1. α-aluminium oxide, interstitial O neighboring interstitial O (O_{i}–O_{i}), charge +2, spin 1, about C1 symmetry, nucleus: O with 3 Al at 1.86 to 2.16 Å and 1 O at 2.07 Å, with the most spin: r2SCAN on HSE06 geometries ¹⁷O NQCC -8.60 MHz, ∫(ρ↑ − ρ↓) dV over the atom's Voronoi cell 0.591 electrons
2. monoclinic HfO2 in P21/c, interstitial Au, charge 0, spin 1/2, about C1 symmetry, nucleus: O with 4 Hf at 2.13 to 2.33 Å, 2.95 Å from the atom with the most spin: DD-PBE0 on HSE06 geometries (remark: this charge is never the stable one; the sign means little, as η is near 1) ¹⁷O NQCC 0.32 MHz